{"compound": "Sn7Si", "space_group": "#160", "method": "mBEEF", "theoretical band gap [eV]": 0.00}
{"compound": "Nb3Cu", "space_group": "#65", "method": "r2SCAN+rVV10", "theoretical band gap [eV]": 0.00}
{"compound": "InAl5AsSb5", "space_group": "#156", "system": "P = 1.5 GPa", "method": "HSE", "theoretical band gap [eV]": 1.26}
{"compound": "Mg4GeSe5", "space_group": "#87", "method": "HSE", "remark": "doubtful: the cell's symmetry or starting geometry may have kept it from a lower structure", "theoretical band gap [eV]": 1.59}
{"compound": "Sb4Se3", "space_group": "#166", "method": "vdW-DF-cx", "theoretical band gap [eV]": 0.00}
{"compound": "TaW2N3", "space_group": "#155", "method": "TPSS", "theoretical band gap [eV]": 0.00}
{"compound": "CdZn3Se2Te2", "space_group": "#160", "system": "uniaxial strain ε = +1.5% along [11-20]", "method": "WC", "theoretical band gap [eV]": 0.00}
{"compound": "K2LaBiS4", "space_group": "#10", "method": "PBEsol+D3(BJ)", "theoretical band gap [eV]": 2.07}
{"compound": "Ca2Si3", "space_group": "#71", "method": "BLYP", "theoretical band gap [eV]": 0.00}
{"compound": "MgCd2Cl6", "space_group": "#12", "method": "LDA (VWN)", "theoretical band gap [eV]": 3.46}
{"compound": "Mg2HgCd2S5", "space_group": "I-4m2", "system": "at 1.5 GPa", "method": "HSE", "theoretical band gap [eV]": 2.19}
{"compound": "Mg5Y", "space_group": "Cmmm", "system": "+3.6% shear strain between [001] and [100]", "method": "GGA-PBEsol", "theoretical band gap [eV]": 0.00}
{"compound": "Al3P2As", "space_group": "#44", "system": "(001)-plane biaxial strain: +1.6%, cell clamped out of plane", "method": "DD-r2SCANH", "theoretical band gap [eV]": 2.35}
{"compound": "CaSrBiAsO6", "space_group": "#146", "method": "HISS+SOC", "theoretical band gap [eV]": 3.48}
{"compound": "Nb2FeMn", "space_group": "#225", "method": "HSEsol", "theoretical band gap [eV]": 0.00}
{"compound": "cubic strontium fluoride", "space_group": "#225", "system": "shear strain of +1.5% between the [001] and [110] directions", "method": "WC", "theoretical band gap [eV]": 6.94}